compound	system	functional	remark	result
aqueous cleavage of the In-O bond of In(OH)2(H2O)-OGa(OH)2(H2O) (a cluster model of an oxide of In, Ga, Zn or Sn, such as IGZO or ITO) by H3PO4	pathway with the entering group first bound to the metal, at 1 M etchant with 3 more explicit waters	ωB97M-V/SMD//B3LYP-D4	this method missed its lab check; includes the metal's uptake of water; the metal may hold too few waters; forms with a further bridge, which can be much lower, were left out	relative Gibbs energy of the post-reaction complex (25 °C, separated reactants as zero) -53.7 kJ mol⁻¹
gaseous Pd(O2CH)	name: (formato)palladium	binary-encounter-Bethe (BEB) theory on Hartree-Fock orbitals with an ωB97M-V threshold	not checked against measurements; Hartree-Fock's electronic state may differ from DFT's	total electron impact ionisation cross-section at 70 eV 9.68 Å²; total electron impact ionisation cross-section at 100 eV 9.90 Å²; total electron impact ionisation cross-section at 200 eV 8.55 Å²; total electron impact ionisation cross-section at 500 eV 5.40 Å²; total electron impact ionisation cross-section at 1000 eV 3.38 Å²
amorphous InGaZnO4 of low density (5.24 g/cm³)	Ga atom (bonded to 4 O; 3.98 Å from the defect) at interstitial H (charge +1; as a hydroxyl; nearest metals Ga at 2.4 Å, Ga at 2.5 Å, Zn at 2.9 Å, Zn at 3.1 Å and Ga at 3.2 Å)	r2SCAN meta-GGA	such values missed their lab check; a learned potential made the glass	C_Q(⁷¹Ga) -34.0 MHz; electric field gradient asymmetry parameter 0.19
clean Cu(111)	B atom (bonded to 3 Br, and to 3 Cu of the surface) of intact adsorbed BBr3, coverage 1.14 × 10¹⁴ cm⁻²	r2SCAN+rVV10	at best metastable, as a reacted form is lower	shortest B–Br bond 2.07 Å; d_max(B–Br) 2.08 Å; smallest r(B–Cu) to a substrate atom 2.24 Å; maximum B–Cu bond distance to the substrate 2.26 Å; height z (z = 0 at the top heavy atom of the adsorbate-free surface) 1.8 Å
ion-pair production in the gas phase (e + SiHFBr → SiHF⁺ + Br⁻ + e)	-	PBE0-D3(BJ)//ωB97X-D3(BJ)	not checked against measurements	0 K thermochemical threshold energy 8.95 eV
In-Ga-Zn oxide (amorphous, 4:2:3 metal atomic ratio)	O atom (bonded to 1 Ga and 2 Zn; 2.44 Å from the defect) at interstitial H (charge -1; as a hydroxyl; nearest metals Zn at 2.4 Å, Zn at 2.4 Å, Ga at 2.5 Å, Zn at 2.6 Å and Ga at 2.8 Å)	HSE06 on r2SCAN geometries	such values missed their lab check; a learned potential made the glass; it may ionize in a larger cell; metals trap two of the electrons, and in HSE06 such forms are almost never as stable as charge +1; the sign means little, as η is near 1	¹⁷O quadrupole coupling C_Q (eQV_zz/h) -4.56 MHz
the gas-phase reaction [InMe2(NEt2)]2 → 2 InMe2(NEt2)	-	a collision-limit estimate on r2SCAN-D4//PBE0-D3(BJ)	not checked against measurements	common logarithm of an upper bound on the high-pressure-limit rate constant in s⁻¹ at 200 °C -1.2; common logarithm of an upper bound on the high-pressure-limit rate constant in s⁻¹ at 300 °C 2.4; common logarithm of an upper bound on the high-pressure-limit rate constant in s⁻¹ at 400 °C 5.0
In-Ga-Zn oxide (amorphous, 2:1:3 metal atomic ratio)	In atom (bonded to 6 O; 3.34 Å from the defect) at an O vacancy (charge +2; the missing O was bonded to 2 In and 1 Zn; nearest metals Zn at 2.1 Å, In at 2.2 Å, In at 2.3 Å, In at 3.3 Å and Zn at 3.5 Å)	HSE06 on r2SCAN geometries	such values missed their lab check, which had only other elements; a learned potential made the glass; the sign means little, as η is near 1	¹¹⁵In NQCC (C_Q) -220 MHz